Simulation summary

Formula & Space group & System & Functional & Remark & Result & experiment \\
\hline
ZrTiSi$_{2}$ & P2$_{1}$/m, no. 11 & - & MACE-MPA-0 (machine-learned potential) & without LO-TO splitting & highest phonon wavenumber at q = 0 (without LO–TO splitting) 376 cm^-1 & - \\
AuCu$_{3}$Sn$_{4}$ & P2/m, no. 10 & - & PBE & - & unit cell dimension a 5.218 angstrom; length of lattice vector b 4.269 angstrom; c-axis lattice parameter 7.359 angstrom & - \\
TiVCo$_{2}$Si$_{2}$ & P2$_{1}$/m, no. 11 & - & PBE & - & DOS near E$_{F}$ (about ±0.4 eV) 0.792 states/eV per atom & - \\
Fe$_{2}$Co & - & (010) film, around 8 Å thick, {110} surface in the parent cubic setting, substitutional Al on the outermost Fe sites & PBE & - & workfunction 4.48 eV & - \\
TiNbO$_{4}$ & - & (100) film, t$_{film}$ ≈ 10 Å, surface ∥ parent {110}_tet & LDA & - & workfunction 5.04 eV & - \\
Au & Im-3m & (111) surface, 3.7 Å film & LDA & doubtful: it includes the strain energy of another functional's geometry & surface energy γ 1.54 J/m2 & Au (fcc, Fm-3m): mean surface energy = 1.4 J/m² \\
beta-TaNO & P21/c & - & PBEsol & doubtful: it includes the strain energy of another functional's geometry & formation energy per atom -2.06 eV per atom & - \\
Ba$_{2}$SrSi$_{6}$ & P-1, no. 2 & $\mathrm{V_{Si}}^{0}$ (site 1 of 3), 36-atom host supercell, chemical potentials taken from the elemental phases & PBEsol & - & defect formation energy 1.05 eV & - \\